DFT results

Calculations on the oxygen interstitial (O_i) in the vicinity of the SiO2–4H-SiC(11-20) interface (z = 0.8 Å into a-SiO2 (z = 0 at interface 1), nearest bonded atoms 2 Si at q = 0 and 2 Si at q = -2) with r²SCAN (remark: one site in one model; a metastable level in HSE06; includes a wider rearrangement of the stack; its rebonding leaves an atom further out short of a bond; the defect moves or rebonds away from this site; not converged with the cell's size; its depth differs with its charge; the same calculation in HSE06 missed its lab check) yield a (-1/-2) charge transition level above the VBM of 4H-SiC of 1.67 eV.